Relaxed structures from a DFT study of the aqueous cleavage of the Ti-O bond of Ti(OH)3-OTi(OH)3 (a cluster model of TiO2) by HF2⁻; 3 further explicit waters

They can include metastable forms and fragments. Learned potentials proposed many of the starting structures.

An intermediate (2 F, 13 H, 10 O and 2 Ti atoms, charge -1, singlet), relaxed in B3LYP-D4 in a continuum of water:
27
pbc="F F F"
O -2.061 0.485 2.055
Ti -1.154 1.488 0.662
O -2.145 1.285 -0.687
O -1.317 3.189 1.494
O 0.334 0.268 0.77
Ti 1.03 -1.343 0.974
O 2.313 -1.208 -0.404
O 0.345 2.606 -0.654
O -0.483 -2.038 -0.441
F 1.187 -3.245 1.162
F 2.162 -1.025 2.406
O 1.61 0.714 -2.147
O -0.94 -0.379 -2.451
O -0.591 -1.637 2.436
H -0.313 -2.934 -0.77
H -1.446 0.261 -1.884
H -1.436 3.972 0.937
H -3.012 0.336 1.957
H 0.866 1.969 -1.209
H 1.974 -0.003 -1.559
H -0.048 0.026 -2.521
H -1.09 -2.465 2.364
H 2.823 -1.993 -0.656
H 1.001 3.09 -0.13
H -0.657 -1.457 -1.243
H 2.299 0.916 -2.797
H -1.253 -0.878 2.335

An intermediate (2 F, 13 H, 10 O and 2 Ti atoms, charge -1, singlet), relaxed in B3LYP-D4 in a continuum of water:
27
pbc="F F F"
O -1.881 0.485 1.795
Ti -0.966 1.419 0.41
O -2.452 2.341 -0.295
O -0.315 2.881 1.359
O 0.51 0.295 0.556
Ti 1.228 -1.367 0.774
O 2.753 -1.065 -0.311
O 0.064 2.082 -1.431
O 0.048 -2.036 -0.641
F 1.611 -3.215 1.116
F 2.074 -0.951 2.416
O 2.054 0.554 -2.35
O -1.678 -0.172 -1.034
O -0.545 -1.762 2.152
H -0.118 -2.989 -0.657
H -2.941 2.099 -1.094
H 0.48 2.772 1.903
H -2.841 0.589 1.877
H 0.806 1.506 -1.774
H 2.37 -0.048 -1.623
H -2.581 -0.468 -0.846
H -1.071 -2.52 1.855
H 3.314 -1.826 -0.528
H -0.515 2.267 -2.185
H -1.084 -0.987 -0.923
H 2.826 1.085 -2.597
H -1.152 -0.968 2.075

An intermediate (2 F, 13 H, 10 O and 2 Ti atoms, charge -1, singlet), relaxed in B3LYP-D4 in a continuum of water:
27
pbc="F F F"
O -0.396 0.347 3.61
Ti -0.439 -0.288 1.852
O 0.888 -1.627 2.038
O -1.868 -1.295 1.391
O 0.478 0.558 0.525
Ti 1.376 0.472 -1.068
O 2.454 -1.214 -0.076
O 0.234 1.64 -1.995
O 0.056 -1.224 -1.605
F 2.269 -0.191 -2.592
F -2.424 -1.163 -1.102
O 2.764 1.621 -0.611
O -1.874 1.466 1.633
O -2.355 1.467 -0.997
H 0.279 -0.014 4.205
H -2.091 1.551 0.657
H -2.148 -1.303 0.422
H 1.929 -1.501 0.726
H 2.556 -2.003 -0.629
H -0.94 -1.195 -1.432
H -1.463 2.309 1.881
H 0.653 -2.512 2.355
H 0.17 -1.496 -2.528
H 0.336 1.747 -2.953
H -2.473 0.484 -1.079
H -1.462 1.617 -1.389
H 3.493 1.748 -1.237

The products' complex (2 F, 13 H, 10 O and 2 Ti atoms, charge -1, singlet), relaxed in B3LYP-D4 in a continuum of water:
27
pbc="F F F"
O 0.753 -1.09 -1.072
Ti -0.958 -1.845 -0.608
O -1.337 -2.488 -2.337
O -2.112 -3.053 0.254
O -1.912 -0.331 -0.534
Ti 0.612 2.223 1.112
O 1.132 1.471 -0.873
O 0.874 0.77 1.92
O -1.222 1.927 0.525
F 0.162 3.399 2.51
F 2.355 2.97 0.948
O 0.508 -3.871 -0.362
O 0.245 4.266 -0.319
O -0.117 -1.593 1.448
H 1.567 -1.535 -0.795
H 1.052 4.798 -0.232
H -1.785 -3.919 0.542
H -0.864 -2.072 -3.075
H -0.466 4.848 -0.009
H -1.638 0.554 -0.111
H -1.604 2.623 -0.031
H 1.05 -3.771 0.437
H 2.07 1.621 -1.069
H 0.984 0.472 -0.968
H 0.274 -0.683 1.644
H -0.772 -1.763 2.141
H 1.149 -3.927 -1.087

The reactants' complex (2 F, 13 H, 10 O and 2 Ti atoms, charge -1, singlet), relaxed in B3LYP-D4 in a continuum of water:
27
pbc="F F F"
O 0.972 1.794 -1.542
Ti -0.229 0.327 -1.63
O 1.382 -0.79 -0.457
O -1.362 -1.536 -1.321
O -0.95 0.749 0.066
Ti -0.489 0.954 1.786
O -1.35 -0.455 2.572
O 1.29 0.348 2.065
O -1.263 2.302 2.818
F 0.815 -3.273 0.592
F -1.364 -2.647 1.049
O 0.58 -0.594 -3.053
O 0.703 2.746 0.914
O -1.596 1.052 -2.643
H 1.792 1.759 -2.055
H 1.505 -0.368 0.429
H -1.097 -2.264 -1.904
H -1.402 -1.306 2.07
H 1.385 -0.43 2.636
H -1.069 3.227 2.605
H -0.175 -3.02 0.835
H -1.426 -1.924 -0.407
H 1.263 -1.268 -2.926
H 1.543 2.918 1.364
H 0.939 2.475 -0.019
H 1.193 -1.727 -0.24
H -1.59 0.953 -3.607
